According to r2SCAN (on a learned potential's structures, which DFT didn't relax again where its forces were small, with any size correction from that potential's own relaxations), PaVO$_5$ in No. 15 has a migration barrier for interstitial Cu along the easiest path of 0.328 eV.
According to r2SCAN (on a learned potential's structures, which DFT didn't relax again where its forces were small, with any size correction from that potential's own relaxations), TbNbO$_4$ in No. 15 has a migration barrier for interstitial Cu along the easiest path of 0.925 eV.
At the r2SCAN (on a learned potential's structures, which DFT didn't relax again where its forces were small, with any size correction from that potential's own relaxations) level, orthorhombic perovskite TbRhO$_3$ shows a migration barrier for interstitial Cu along the easiest path of 0.696 eV.
At the r2SCAN+U (on a learned potential's structures, which DFT didn't relax again where its forces were small, with any size correction from that potential's own relaxations) level, Ni3(AsO4)2 in Cmce shows a migration barrier for interstitial Cu along the easiest path of 0.908 eV.
According to r2SCAN (on a learned potential's structures, which DFT didn't relax again where its forces were small, with any size correction from that potential's own relaxations), tetragonal PrVO$_4$ in No. 141 has a migration barrier for interstitial Cu along the easiest path of 0.099 eV.
According to r2SCAN+U (on a learned potential's structures, which DFT didn't relax again where its forces were small, with any size correction from that potential's own relaxations), YMoO$_3$ in No. 62 has a migration barrier for interstitial Cu along the easiest path of 0.457 eV.
At the r2SCAN (on a learned potential's structures, which DFT didn't relax again where its forces were small, with any size correction from that potential's own relaxations) level, orthorhombic La$_2$Ti$_2$O$_7$ in No. 36 shows a migration barrier for interstitial Cu along the easiest path of 0.464 eV.
At the r2SCAN+U (on a learned potential's structures, which DFT didn't relax again where its forces were small, with any size correction from that potential's own relaxations) level, wurtzite CoO in No. 186 shows a migration barrier for interstitial Cu along the easiest path of 0.51 eV.
At the r2SCAN (on a learned potential's structures, which DFT didn't relax again where its forces were small, with any size correction from that potential's own relaxations) level, ZnAl2GeN4 in I-42m shows a migration barrier for interstitial Cu along the easiest path of 1.399 eV.
According to r2SCAN (on a learned potential's structures, which DFT didn't relax again where its forces were small, with any size correction from that potential's own relaxations), SnLaSbO6 in P312 (remark: here with no correction for the supercell's size) has a migration barrier for interstitial Cu along the easiest path of 0.326 eV.
According to r2SCAN (on a learned potential's structures, which DFT didn't relax again where its forces were small, with any size correction from that potential's own relaxations), SrGd$_2$BeO$_5$ in No. 33 has a migration barrier for interstitial Cu along the easiest path of 0.961 eV.
According to r2SCAN (on a learned potential's structures, which DFT didn't relax again where its forces were small, with any size correction from that potential's own relaxations), petedunnite (CaZnSi2O6) in C2/c has a migration barrier for interstitial Cu along the easiest path of 0.15 eV.
According to r2SCAN (on a learned potential's structures, which DFT didn't relax again where its forces were small, with any size correction from that potential's own relaxations), La$_2$O$_2$(CO$_3$) in No. 40 (remark: here with no correction for the supercell's size) has a migration barrier for interstitial Cu along the easiest path of 1.646 eV.
According to r2SCAN (on a learned potential's structures, which DFT didn't relax again where its forces were small, with any size correction from that potential's own relaxations), Lu$_3$AlO$_6$ in No. 148 (remark: here with no correction for the supercell's size) has a migration barrier for interstitial Cu along the easiest path of 1.503 eV.
At the r2SCAN (on a learned potential's structures, which DFT didn't relax again where its forces were small, with any size correction from that potential's own relaxations) level, Ca$_2$BiScO$_6$ in No. 14 shows a migration barrier for interstitial Cu along the easiest path of 0.554 eV.
According to r2SCAN (on a learned potential's structures, which DFT didn't relax again where its forces were small, with any size correction from that potential's own relaxations), Zn$_2$TaN$_3$ in No. 36 has a migration barrier for interstitial Cu along the easiest path of 0.246 eV.